Computed values

When an N atom (bonded to H and 2 C, and to Ru of the surface) of intact adsorbed HNEt2 on bare Ru(0001) (coverage 0.99 per nm²) is calculated with RPBE ΔSCF on r²SCAN+rVV10 geometries (remark: not checked against measurements), the core-level N 1s binding-energy shift (relative to N bonded to H and 2 C in gaseous HNEt2, after adding the adsorbate-free surface's work function) is 0.10 eV.
We ran HSE06 ΔSCF on an N atom (bonded to 2 Al at 1.80 to 1.81 Å and 1 Ga at 1.84 Å; 0.0 Å from the defect's centre; 0.9 Å into the Al0.25Ga0.75N from the interface at the N face (000-1) of Al0.25Ga0.75N) at an N dangling bond (backed by two Al and one Ga) (charge -1; 0.9 Å into the Al0.25Ga0.75N from the interface at the N face (000-1) of Al0.25Ga0.75N) in a stack of Si3N4 on the polar planes of Al0.25Ga0.75N (remark: atoms' shifts narrowly missed their lab check; one small model of the interface) and found that its ΔBE (N 1s, same atom, with defect minus without) is -2.97 eV.
We ran r²SCAN ΔSCF on r²SCAN+rVV10 geometries on an N atom (in C9H17N2O3Ti; bonded to 2 C and Ti; one of 2 alike) of the adsorbed product of the step O-Ti(C5H5)(NMe2)2* + O3 → O-Ti(NMe2)2(C5H5O3)* (earlier: TiCp(NMe2)3 binds at O-H and loses NMe2 as HNMe2) on α-cristobalite SiO2(101) with 4.9 Q³ silanols/nm² (surface concentration Γ = 0.61 nm⁻²) (remark: not checked against measurements; the product may have lower forms) and found that its core-level N 1s binding-energy shift (relative to N bonded to 2 C and Ti in gaseous TiCp(NMe2)3) is 0.98 eV, its initial-state part of the N 1s shift (relative to N bonded to 2 C and Ti in gaseous TiCp(NMe2)3) is 1.49 eV and its final-state (screening) part of the N 1s shift (relative to N bonded to 2 C and Ti in gaseous TiCp(NMe2)3) is -0.51 eV.
When the H_i–Ca_Ga pair in alpha-GaN (charge 0, atom: N with 3 Ga at 1.89 to 1.90 Å and 1 Ca at 2.22 Å, 2.2 Å from the defect) is calculated with PBEsol ΔSCF on r²SCAN geometries (remark: such values missed their lab check), the binding-energy shift of the N 1s photoemission peak from its position in the defect-free material is -0.85 eV.
We ran r²SCAN ΔSCF on Y on Al's site next to a vacancy of Al in wurtzite AlN [P63mc] (charge -3, atom: N with 3 Al at 1.77 to 2.13 Å and 1 Y at 2.08 Å, 2.1 Å from the defect) (remark: such values missed their lab check) and found that its binding-energy shift of the N 1s photoemission peak from its position in the defect-free material is -2.97 eV, its initial-state contribution to the N 1s core-level shift relative to the perfect crystal is -2.84 eV and its final-state term of the N 1s CLS (referenced to the defect-free bulk) is -0.13 eV.
When an N atom (bonded to 1 Si at 1.76 Å and 3 Ga at 1.93 to 2.00 Å; 2.0 Å from the defect's centre; 0.9 Å into the GaN from the interface) at a Ga dangling bond (backed by three N) (charge 0; spin moment 1 μB; 0.7 Å into the GaN from the interface) in a stack of SiO2 on GaN(1-100) is calculated with r²SCAN ΔSCF on HSE06 geometries (remark: atoms' shifts narrowly missed their lab check; one small model of the interface; the mean of any spin-split line), the ΔBE (N 1s, same atom, with defect minus without) is -0.05 eV.
When an N atom (bonded to 1 H at 1.00 Å and 3 Ga at 1.95 Å; bonded to the added H; 1.2 Å into the Al0.25Ga0.75N from the interface at the Ga face (0001) of GaN) at interstitial H (charge +1; 0.2 Å into the Al0.25Ga0.75N from the interface at the Ga face (0001) of GaN) in a stack of Al0.25Ga0.75N coherently grown on (0001)-oriented GaN is calculated with HSE06 ΔSCF (remark: atoms' shifts narrowly missed their lab check; one small model of the interface; the alloy is an ordered stand-in), the ΔBE (N 1s, same atom, with defect minus without) is 1.27 eV.
When an N atom (bonded to 6 Ti at 2.05 to 2.20 Å; bonded to the added Ti; in the electrode's outer plane) at Ti on Hf's site (2.1 Å into the amorphous HfO2 from the electrode's outer plane) in a stack of amorphous HfO2 sandwiched between TiN(001) electrodes is calculated with PBEsol ΔSCF on r²SCAN geometries (remark: atoms' shifts narrowly missed their lab check; one small model of the interface; the stack has a lower, rebuilt form), the ΔBE (N 1s, same atom, with defect minus without) is 0.13 eV, the N 1s core-level shift in the initial-state approximation, with respect to the same atom in the absence of the defect is 0.17 eV and the N 1s chemical shift due to final-state effects, relative to the same atom in the defect-free system is -0.04 eV.
We ran PBEsol ΔSCF on r²SCAN+rVV10 geometries on an N atom (bonded to 2 C and Zr, and to Hf of the surface) of intact adsorbed ZrCp(NMe2)3 on fluorinated monoclinic HfO2(-111), with 18.3 F per nm² (coverage 0.76 per nm²) (remark: not checked against measurements; the surface is metastable, as it has a lower form; partly dissociated, with a bond stretched by over 18%; a bond of the surface opens) and found that its N 1s core-level binding-energy shift relative to N bonded to 2 C and Zr in gaseous ZrCp(NMe2)3, averaged over 3 such atoms is 2.46 eV.
When an N atom (bonded to 3 Si at 1.76 to 1.77 Å; 3.4 Å from the defect's centre; 0.7 Å into the amorphous Si3N4 from the interface) at an N vacancy (charge 0; spin moment 1 μB; 1.2 Å into the amorphous Si3N4 from the interface) in a stack of (111)Si/Si3N4 structure is calculated with HSE06 ΔSCF (remark: atoms' shifts narrowly missed their lab check; one small model of the interface; the mean of any spin-split line), the ΔBE (N 1s, same atom, with defect minus without) is -0.22 eV.
When the H_i–Si_B pair in hexagonal BN (at the measured lattice, charge 0, atom: N with 3 B at 1.45 to 1.46 Å, 2.9 Å from the defect) is calculated with HSE06 ΔSCF on r²SCAN geometries (remark: such values missed their lab check), the binding-energy shift of the N 1s photoemission peak from its position in the defect-free material is 0.12 eV.
When an N atom (bonded to 2 H and C, and to Ti of the surface) of intact adsorbed MeNH2 on clean TiN(100) surface (surface concentration Γ = 0.86 nm⁻²) is calculated with r²SCAN ΔSCF on r²SCAN+rVV10 geometries (remark: not checked against measurements), the core-level N 1s binding-energy shift (relative to N bonded to 2 H and C in gaseous MeNH2, after adding the adsorbate-free surface's work function) is -1.47 eV, the initial-state part of the N 1s shift (relative to N bonded to 2 H and C in gaseous MeNH2, after adding the adsorbate-free surface's work function) is 1.57 eV and the final-state (screening) part of the N 1s shift (relative to N bonded to 2 H and C in gaseous MeNH2, after adding the adsorbate-free surface's work function) is -3.04 eV.
We ran PBEsol ΔSCF on HSE06 geometries on an N atom (bonded to 2 Si at 1.73 to 1.75 Å and 1 Ga at 1.94 Å; 0.0 Å from the defect's centre; 1.2 Å into the amorphous Si3N4 from the interface at the Ga face (0001) of GaN) at an N dangling bond (backed by two Si and one Ga) (charge -1; 1.2 Å into the amorphous Si3N4 from the interface at the Ga face (0001) of GaN) in a stack of Si3N4 on the polar planes of GaN (remark: atoms' shifts narrowly missed their lab check; one small model of the interface) and found that its ΔBE (N 1s, same atom, with defect minus without) is -2.32 eV, its N 1s core-level shift in the initial-state approximation, with respect to the same atom in the absence of the defect is -2.09 eV and its N 1s chemical shift due to final-state effects, relative to the same atom in the defect-free system is -0.23 eV.
We ran PBEsol ΔSCF on HSE06 geometries on an N atom (bonded to 1 H at 1.01 Å, 1 P at 1.70 Å and 1 Si at 1.73 Å; bonded to the added P; 0.5 Å into the amorphous Si3N4 from the interface) at a Si dangling bond (backed by three N) with P in place of the Si (charge 0; 2.1 Å into the amorphous Si3N4 from the interface) in a stack of SiO2 on the Si3N4 substrate (remark: atoms' shifts narrowly missed their lab check; one small model of the interface) and found that its ΔBE(N 1s) vs. the interior mean of defect-free amorphous Si3N4 is 1.03 eV, its ΔE_init(N 1s) relative to the mean binding energy inside defect-free a-Si3N4 is 0.63 eV and its ΔBE(N 1s), final-state component, w.r.t. avg. BE inside defect-free a-Si3N4 is 0.40 eV.
We ran HSE06 ΔSCF on r²SCAN+rVV10 geometries on an N atom (in C9H17N2O3Zr; bonded to 2 C and Zr, and to Zr of the surface; one of 2 alike) of the adsorbed product of the step O-Zr(C5H5)(NMe2)2* + O3 → O-Zr(NMe2)2(C5H5O3)* (earlier: ZrCp(NMe2)3 binds at O-H and loses NMe2 as HNMe2) on hydroxylated monoclinic ZrO2(-111), with 4.5 bridging OH per nm² (coverage 0.75 per nm²) (remark: not checked against measurements; the product may have lower forms) and found that its N 1s core-level binding-energy shift relative to N bonded to 2 C and Zr in gaseous ZrCp(NMe2)3, averaged over 3 such atoms is -0.13 eV.